{"formula": "ordered PbS0.8Se0.2", "sg": "I4/m", "xc": "PET-OMat-S (machine-learned potential)", "lowest optical phonon frequency at Γ (imaginary shown as negative) [1/cm]": 12.47}
{"formula": "ordered InAs0.875Sb0.125", "sg": "I-42m", "xc": "MACE-MPA-0 (machine-learned potential)", "lowest optical phonon frequency at Γ (imaginary shown as negative) [1/cm]": 45.44}
{"formula": "In5Pd2Zr", "sg": "I4/mmm", "xc": "PET-OMat-S (machine-learned potential)", "lowest optical phonon frequency at Γ (imaginary shown as negative) [1/cm]": 61.29}
{"formula": "Sr2Au3ZnGa4", "sg": "P-4m2", "xc": "GGA-PBEsol", "lowest optical phonon frequency at Γ (imaginary shown as negative) [1/cm]": 22.36}